Computed values

| Formula | Functional | Remark | Result |
|---|---|---|---|
| RbTbS₂ (101̄4) [R3̄m] on a BaTiO₃ (210) [P4mm] substrate | r2SCAN+rVV10 with HSE06 band edges | 4f levels left out | valence offset (film less substrate) 1.02 eV; conduction offset (film less substrate) 0.864 eV |
| I4/mcm Ni2B(110) on Fm-3m PbS(111) | r2SCAN+rVV10 | this method failed a lab check: work of separation | work of separation 2.01 J/m² |
| Sb (0001)–ML WSSe (S side down) interface | r2SCAN+rVV10 with HSE06 band edges | this method failed a lab check: a barrier's change between two contacts, against spectra | electron barrier 0.224 eV; hole barrier 1.71 eV |
| TaNi₂ (001) [I4/mmm]/C (100) [Fd3̄m], fit 2 | r2SCAN+rVV10 | this method failed a lab check: work of separation | work of separation 3.87 J/m² |